At the RPBE//rev-vdW-DF2 level, CH₃OH adsorbed on the ZrAl₃(110) surface, D0₂₃ structure, Al-terminated (remark: the same calculation in rev-vdW-DF2 missed its lab check) shows an adsorbate binding energy (negative = attractive) of -0.34 eV and a formation energy taking CH₄(g), H₂O(g) and H₂(g) as reference states of 0.95 eV.
According to r²SCAN+rVV10 with HSE06 band edges, Br_Sb in GaSb (each chemical potential set to the energy per atom of the pure element) (remark: an unsure finite-size correction; not checked against measurements) has a defect formation energy at mid-gap of 1.14 eV and a lowest-formation-energy charge state at midgap of 2 e.
At the PBEsol level, diffusion of the N_C-Vac_C complex in C (Fd3̄m) (path: the lowest for long-range travel, charge -1) (remark: a change of spin could lower the barrier; a rival form or path lies close; the same calculation in r2SCAN missed its lab check) shows a migration volume ΔVm = ∂Em/∂P of 0.2 Å^3, a dE_m/dε for in-plane biaxial strain, (001) plane (ε > 0 in tension, min. over orientations) of -179 meV/%, a rate of change of the diffusion barrier with equibiaxial tensile strain in the (001) plane, highest value over orientations of 74 meV/%, a lower limit over orientations of the slope of hopping barrier versus tensile strain, uniaxial loading along [110] of -325 meV/% and a largest (most positive) strain coefficient of the migration energy among orientations, under uniaxial tension along [110] of 149 meV/%.
According to RPBE ΔSCF on r²SCAN+rVV10 geometries, a Si atom (in SiH2; bonded to 2 H, and to 3 Ta of the surface) of the adsorbed product of the step SiH2Cl* → SiH2* + Cl* (earlier: SiH2Cl2 dissociates at its bond to Cl) on bare Ta(110) (coverage 0.81 per nm²) (remark: not checked against measurements; the product may have lower forms) has a work-function-corrected Si 2p3/2 BE shift (adsorbate-free surface Φ added) relative to Si coordinated by 2 H and 2 Cl in gas-phase SiH₂Cl₂ of -5.10 eV.
At the RPBE + defect scattering theory level, Vac_Al-Nᵢ in HfAl (Cmcm) (in a hole beside the vacant site) (remark: not checked against measurements) shows an average residual resistivity per at.% over crystal directions, dilute limit of 31.4 μΩ cm per at.%.
At the PBEsol + Landauer transport level, Al_Si substitutional defect at the Σ3 (112)/[11̄0] symmetric tilt GB in fluorite CoSi₂ (areal solute density 2.89 atoms/nm²) (remark: the same calculation in r2SCAN missed its lab check on pure metals' clean boundaries; may not be converged) shows a solute-induced increase in specific grain boundary resistance of 0.15 fΩ m², an area-normalized resistance of 1.75 fΩ m², an average probability of electron reflection of 58.9 % and an area-normalized Landauer conductance of 0.3364 ×10¹⁵ S/m².
At the rev-vdW-DF2 level, the elementary step RuF₅(ads) → RuF₄(ads) + F(ads) on CsCl-structured RuSi(110) terminated by both Ru and Si, at Ru precoverage of 16.5 nm⁻² (in-plane cell area 0.97 nm²) (remark: this method missed its lab check on clean surfaces' barriers; the program warned about an electronic state; it may split as it lands) shows a reaction barrier measured from the adsorbed reactant of 0.41 eV.
At the r2SCAN level, Al on Ga's site next to Al on Ga's site in β-Ga2O3 (C2/m) (charge 0, on the Ga site with 6 O at 1.94 to 2.08 Å, atom: O with 2 Ga at 1.87 to 2.09 Å and 2 Al at 1.95 to 2.01 Å, 2.0 Å from the defect) shows a ground-state partial charge on oxygen from Bader analysis of -1.47 e and a shift in the QTAIM atomic charge of O from its value in the defect-free crystal of -0.16 e.
According to DD-PBE0 on HSE06 geometries, Y_Zr-Sc_Hf in HfZrO₄ (Pc) (polar orthorhombic phase, Hf and Zr in alternate (001) planes, charge -1, spin 1/2, about C1 symmetry, nucleus: O with 1 Hf at 2.04 Å, 1 Sc at 2.16 Å and 1 Zr at 2.16 Å, 2.73 Å from the atom with the most spin) (remark: this charge is never the stable one) has a ¹⁷O isotropic hyperfine coupling constant of -7.47 MHz, an A_dip(¹⁷O) (A∥ = A_iso + 2A_dip) of -8.17 MHz and a Voronoi spin population of the atom of 0.047 electrons.
According to PBEsol on HSE06 geometries, Cr_Al in AlN (charge -1, spin 2, about C3v symmetry, nucleus: Al with 4 N at 1.83 to 1.91 Å, 3.12 Å from the atom with the most spin, mean of 6 alike) (remark: the isotropic part lacks core polarization) has an isotropic hyperfine parameter a for ²⁷Al of 5.67 MHz and a ²⁷Al anisotropic hyperfine constant b (A∥ = a + 2b) of 0.54 MHz.
At the rev-vdW-DF2 level, the surface reaction AlH₃Cl* + NiCl* ⟶ AlH₂Cl* + NiHCl* on the Al-terminated NiAl(100) slab shows an Al–H distance in the transition state, breaking bond of 2.15 Å, a H-Ni separation at the saddle point for the nascent bond of 2.06 Å, an imaginary frequency of the transition state (magnitude, rigid slab) of 373 cm⁻¹, a net Bader charge on the adsorbate in the activated complex of -3.36 e and a ZPE correction to Ea,fwd of -0.08 eV.
At the r²SCAN+rVV10 on rev-vdW-DF2 geometries level, an ordered monolayer of the carboxylic acid C11H5F17O2 (R-COOH → RCOO* + H*, R = 1H,1H,2H,2H-perfluorodecyl, H* on a surface anion) on bare tetragonal SrTiO3(001), TiO2-ended (molecules packed at 3.3 per nm², 1 to a cell) (remark: not checked against measurements) shows a per-molecule reaction energy ΔEr (from the uncoated surface and gaseous reactant, ΔEr < 0 favorable) of -3.15 eV.
According to r²SCAN ΔSCF on r²SCAN+rVV10 geometries, an S atom (bonded to C, and to Ru of the surface) of intact adsorbed COS on clean Ru(0001) (coverage 0.99 × 10¹⁴ cm⁻²) (remark: not checked against measurements; at best metastable, as a reacted form is lower) has a BE(S 2p3/2) + Φ(adsorbate-free surface) − BE(S 2p3/2, S bonded to C in COS gas) of -2.01 eV, a S 2p3/2 BE shift, initial-state part (adsorbate-free surface WF added, reference: S bonded to C in gas-phase COS) of 1.40 eV and an electronic relaxation part of the work-function-corrected sulfur 2p3/2 XPS shift vs. S attached to C in COS vapour (Φ of the adsorbate-free surface added) of -3.41 eV.
At the PBEsol on r²SCAN+rVV10 geometries level, a short-circuited TiN(111)/Hf₀.₅Zr₀.₅O₂(001)/TiN(111) capacitor with a polar Pca2_1 film and Ti-terminated electrodes (8 cation planes thick, ordered alloy, rock-salt TiN strained to fit the film, abrupt single-domain model, polarization counted from cubic fluorite, with Sc in place of all the outermost cations and 1/2 O removed for each outermost cation at its top interface, polarized away from the top interface) (remark: not checked against measurements; the film became distorted at an interface; the reference film became distorted at an interface) shows a change in conduction band offset at the top electrode relative to the stoichiometric interface of 0.98 eV.
According to HSE06, Si on P's site in zinc-blende InP (F-43m) (charge 0, spin 1/2, about Cs symmetry, nucleus: In with 3 P at 2.55 to 2.59 Å and 1 Si at 2.56 Å, 2.56 Å from the atom with the most spin, mean of 2 alike) (remark: sensitive to the k-mesh) has a Voronoi spin population of the atom of 0.014 electrons, a s-orbital spin population in the atom's PAW sphere of -0.002 electrons, a l = 1 component of the spin population in the atom's PAW sphere of 0.013 electrons and a Nd↑ − Nd↓ in the atom's PAW sphere of 0.009 electrons.
At the r2SCAN level, N on O's site next to Ta on Sn's site in rutile SnO2 (P42/mnm) (in its lowest form at each charge) (remark: not checked against measurements) shows a lowest eigenvalue of the elastic dipole tensor in charge state 0 (positive for lattice expansion) of -1.9 eV, a second-largest principal component of the elastic dipole tensor for charge state 0 (positive if the defect expands the lattice) of -0.9 eV and an elastic dipole tensor, max. principal value (q = 0, > 0 for expansion) of 1.9 eV.